DFT results

[r2SCAN] LaNiPtZn [R3m]: Drude plasma frequency = 4.06 eV, √⟨v_F²⟩ = 5.25 ×10⁵ m/s, λ × ρ_0 = 16.6 ×10⁻¹⁶ Ω m², ω_p,min = 2.98 eV, largest intraband plasma frequency = 4.50 eV, product of bulk resistivity and mean free path (ρ_0λ) along the optimal axis = 14.1 ×10⁻¹⁶ Ω m²
[r2SCAN] Ca2MgPd5Ga2 [P4/mbm]: Drude plasma frequency = 4.35 eV, √⟨v_F²⟩ = 6.03 ×10⁵ m/s, λ × ρ_0 = 17.8 ×10⁻¹⁶ Ω m², ω_p,min = 3.52 eV, largest intraband plasma frequency = 5.66 eV, product of bulk resistivity and mean free path (ρ_0λ) along the optimal axis = 11.1 ×10⁻¹⁶ Ω m²
[r2SCAN] V2RhPd3 [Pmm2]: Drude plasma frequency = 2.85 eV, √⟨v_F²⟩ = 2.45 ×10⁵ m/s, λ × ρ_0 = 17.9 ×10⁻¹⁶ Ω m², ω_p,min = 2.45 eV, largest intraband plasma frequency = 3.50 eV, product of bulk resistivity and mean free path (ρ_0λ) along the optimal axis = 13.8 ×10⁻¹⁶ Ω m²
[r2SCAN] orthorhombic dicobalt phosphide: Drude plasma frequency = 0.83 eV, √⟨v_F²⟩ = 1.12 ×10⁵ m/s, λ × ρ_0 = 85.8 ×10⁻¹⁶ Ω m², ω_p,min = 0.80 eV, largest intraband plasma frequency = 0.86 eV, product of bulk resistivity and mean free path (ρ_0λ) along the optimal axis = 80.5 ×10⁻¹⁶ Ω m²
[r2SCAN] Zr5Sb3O [P6_3/mcm]: Drude plasma frequency = 2.41 eV, √⟨v_F²⟩ = 3.31 ×10⁵ m/s, λ × ρ_0 = 30.1 ×10⁻¹⁶ Ω m², ω_p,min = 1.85 eV, largest intraband plasma frequency = 3.26 eV, product of bulk resistivity and mean free path (ρ_0λ) along the optimal axis = 16.6 ×10⁻¹⁶ Ω m²
[r2SCAN] Ti2MnSi2 [P4/mbm]: Drude plasma frequency = 3.13 eV, √⟨v_F²⟩ = 3.36 ×10⁵ m/s, λ × ρ_0 = 17.4 ×10⁻¹⁶ Ω m², ω_p,min = 3.07 eV, largest intraband plasma frequency = 3.15 eV, product of bulk resistivity and mean free path (ρ_0λ) along the optimal axis = 17.1 ×10⁻¹⁶ Ω m²
[r2SCAN] ScFeIn5 [P4/mmm]: Drude plasma frequency = 2.80 eV, √⟨v_F²⟩ = 4.62 ×10⁵ m/s, λ × ρ_0 = 31.6 ×10⁻¹⁶ Ω m², ω_p,min = 2.54 eV, largest intraband plasma frequency = 3.26 eV, product of bulk resistivity and mean free path (ρ_0λ) along the optimal axis = 23.2 ×10⁻¹⁶ Ω m²
[r2SCAN] Mg2AgSn [P4/mmm]: Drude plasma frequency = 7.24 eV, √⟨v_F²⟩ = 11.7 ×10⁵ m/s, λ × ρ_0 = 11.4 ×10⁻¹⁶ Ω m², ω_p,min = 7.22 eV, largest intraband plasma frequency = 7.27 eV, product of bulk resistivity and mean free path (ρ_0λ) along the optimal axis = 10.7 ×10⁻¹⁶ Ω m²